First-principles data

Compound  Method  Nearest S neighbor distance in the transition-state geometry of the most favorable hop [Å]  z_TS − z_top(clean) for the lowest-barrier hop [Å]  Bader partial charge at the lowest-barrier hop's transition state [e]  Magnitude of the adatom's Hirshfeld magnetic moment (spin only) at the easiest hop's transition state [Bohr magnetons]
adsorbed Cl monomer on ML 1T-ZrS2  r2SCAN+rVV10  2.42  2.09  -0.30  0.48